Compound & Space group & System & Method & Remark & Substitution energy [eV] \\
\hline
Sr$_2$Au$_4$ZnAl$_3$ & No. 21 & $\mathrm{Pt_{Au}}$ (site 1 of 3), 1 in 12 & r²SCAN & - & -0.87 \\
Nb$_3$Te$_4$ & No. 176 & substitutional vanadium impurity at the Nb site, 1 in 12 & r²SCAN & - & 0.61 \\
Pd20Te7 & R-3 & Ni substituting for Pd (site 3 of 4), 1 in 20 & PBEsol & - & 0.66 \\
W$_2$TiMoS$_8$ & No. 156 & substitutional vanadium impurity at the Mo site, 1 in 4 & PET-OMAD-S (machine-learned potential) & doubtful: it includes the strain energy of another functional's geometry & -0.13 \\